Task: estimate the HSE06 on r²SCAN+rVV10 geometries result for Ti-substituted Pca2₁ ZrO<sub>2</sub>, 12.5% of cation sites ((111)-oriented film at 0% biaxial strain, single Zr<sub>28</sub>Ti<sub>4</sub>O<sub>64</sub> special quasirandom structure, lowest unconstrained polarization-switching path found for 32 formula units) (remark: not checked against measurements).
Answer: switching barrier 7.7 meV per formula unit

Task: estimate the LDA result for polar orthorhombic (Pca21) HfO2 with Be on 3.12% of the cation sites and compensating vacancies on 1.56% of the O sites ((001) film at +2% biaxial strain, one quasi-random Hf31BeO63 cell, uniform polarization reversal with the polar and spacer layers swapping roles) (remark: not checked against measurements).
Answer: switching barrier 33.3 meV per formula unit, energy of the reversed state relative to the start, with the dopants left in place 5.6 meV per formula unit and spontaneous polarization (half the charge switched along c) 44.5 μC/cm²